Simulation summary

revTPSS predicts that AuNi3 in Pmmm has an average DOS within approximately ±0.2 eV of the Fermi level of 1.264 states/eV per atom, a mean magnitude of the group velocity on the Fermi surface of 2.339 10⁵ m/s, a degree of spin polarisation around EF of -73.40 % and a maximum atom-resolved spin moment of 0.632 μ_B. RPBE gives ordered CdS0.5Se0.5 in Cm a calculated min. direct gap of 0.911 eV. PET-OMAD-S (machine-learned potential) gives ordered Hf0.5Ti0.5V2H4 in I-4 (pressurized to 8 GPa) a V/N of 7.3 A^3/atom. DFT-PBEsol gives stannite-type CFTSe ((001)-plane biaxial strain: +0.5%) a calculated band gap Eg of 0.00 eV. As measured, Cu2FeSnSe4 (stannite, I-42m) has an optical gap of 1.18 eV (approximate, film grown at 400 C, UV-visible spectrophotometry).